Simulation summary

* VReSi₄ (C2/m), (1 0 0) surface, 15.4 Å thick layer: r²SCAN (remark: doubtful: it includes the strain energy of another functional's geometry) surface energy 2.5 J/m²
* Rb2SiBrI5 (I4mm), (100) surface, 3.9 Å film: r²SCAN electron affinity 4.5 eV
* CaAlSi, slab cut parallel to the (112̄0) plane, ca. 10 Å thick, in the ordered crystal's own setting, outermost Ca sites occupied by Mg: GGA-PBEsol work function 4.5 eV
* Zn₅S₃Se₂ (R3m), (112̄0) surface, 5.7 Å thick layer: LDA electron affinity 3.8 eV
* Ti₃CN₂ (P2₁/m), nitrogen-site boron (B_N) (site 1 of 2), dopant: B, 25%: WC density of states within about 0.4 eV of the Fermi level 0.292 states/eV per atom
* NaBiSSe (R3m), (112̄0) surface, 6.2 Å thick layer: GGA-PBE mean distance to the nearest neighbour 2.694 Å, distance between the film's outermost nuclei 4.210 Å, shortest distance between two atoms 2.466 Å
* FeNi₆ (C2/m): PET-OMat-S (machine-learned potential) formation energy 0.0 eV per atom
* NbO₂ (P6₃/mmc), 2D slab, thickness of 2 layers: PBE+D3(BJ) density of states within about 0.2 eV of the Fermi level 0.776 states/eV per atom
* HfSSe, neutral missing selenium atom (v_Se) (site 1 of 3) in a sheet, 27-atom host supercell: GGA-PBE (remark: doubtful) work function 5.0 eV
* t-HfO₂, (1 0 0) surface, 7.2 Å thick layer: GGA-PBE surface energy 0.9 J/m²
* Zn₃SeS₂ (Imm2): r²SCAN energy of mixing from ZnSe and ZnS in the F-43m structure 6.361 meV/atom
* Ga₃TeSeS, 2D slab: GGA-PBE formation energy -0.5 eV per atom
* In₂GaSb₃ (Imm2), (0 1 0) surface, 13.8 Å thick layer: HSE ionization energy 4.8 eV
* CdAlCrS₄ (Imma): LDA (remark: doubtful: it includes the strain energy of another functional's geometry) energy of mixing from CdCr2S4 and CdAl2S4 in the Fd-3m structure -1.886 meV/atom
* LuScGeSiO₇ (P1): MACE-MPA-0 (machine-learned potential) transverse speed of sound in a polycrystal 3.411 km/s, elastic Debye temperature 486.9 K
* CoIr (P4/mmm): optB88-vdW longitudinal speed of sound in a polycrystal 5.421 km/s, transverse speed of sound in a polycrystal 3.068 km/s, elastic Debye temperature 435.7 K
* PtCu₂ (C2/m), (1 0 0) surface, 7.9 Å thick layer: GGA-PBEsol work function 4.9 eV
* Li₃PS₄ (I4̄2m), (1 0 0) surface, 5.5 Å thick layer: PW91 electron affinity 2.7 eV
* Na₅LiC₆ (Imm2), (0 1 0) surface, 12.1 Å thick layer: GGA-PBEsol computed band gap 3.3 eV
* Re₂AlB₂ (Cmmm), (1 1 0) surface, 8.8 Å thick layer: LDA work function 5.1 eV
* Zr₂TiMoSi₈ (P2): AM05 computed band gap 0.0 eV
* L21 Co₂NiGe, (1 1 0) surface, 4.0 Å thick layer: GGA-PBEsol surface energy 1.9 J/m²
* Ga₂InAl₂N₅ (Cm): r²SCAN (remark: doubtful) hole mass (harmonic mean over directions) 0.807 m_e
* Cd₃Hg₂S₃Se₂ (R3m), (112̄0) surface, 6.4 Å thick layer: r²SCAN electron affinity 4.3 eV
* RbAuBr₃ (C2/m): HSE06@PBE computed band gap 1.3 eV
* Zn5S3Te2 (C2), neutral Zn vacancy (site 3 of 3), 40-atom cell, from the pure elements: AM05 (remark: doubtful: it includes the strain energy of another functional's geometry) formation energy 2.2 eV
* AlBAsSb (R3m), neutral hydrogen interstitial (Hᵢ), 28-atom host supercell: r²SCAN computed widest gap near the Fermi level 0.377 eV, computed gap between filled and empty levels 0.377 eV
* hexagonal Pd2Ge (P-62m): GGA-PBE density of states within about 0.4 eV of the Fermi level 0.231 states/eV per atom
* Mg₂In₃GaO₈ (R3̄m): SevenNet-l3i5 (machine-learned potential) transverse speed of sound in a polycrystal 3.240 km/s, elastic Debye temperature 463.0 K
* CdZnS2 (P63mc): PBE+D4 computed widest gap near the Fermi level 1.317 eV, computed gap between filled and empty levels 1.317 eV
* NbWSi₄ (C2/m), (1 0 0) surface, 16.0 Å thick layer: GGA-PBE work function 4.4 eV
* PtCu, slab cut parallel to the (112̄0) plane, thickness ≈ 10 Å, indexed as {110} in the underlying cubic cell: GGA-PBEsol (remark: doubtful) density of states within about 0.2 eV of the Fermi level 0.599 states/eV per atom